Calculated properties

We ran r²SCAN-D4//ωB97X-D3(BJ) on the gas-phase dissociative electron attachment e⁻ + MoCpH(CO) → MoH(CO) + Cp⁻ (remark: not checked against measurements) and found that its thermochemical threshold Eth(0 K) is 2.13 eV.
When the gas-phase ion-pair dissociation e⁻ + GeH2(NH2)2 → GeH(NH2)2⁺ + H⁻ + e⁻ is calculated with CCSD(T)//ωB97X-D3(BJ) (remark: not checked against measurements), the thermochemical threshold Eth(0 K) is 9.02 eV.